First-principles data

formula  space group  theory  mean electron effective mass [m_e]
β-GaS  P63/mmc  r2SCAN+rVV10  0.52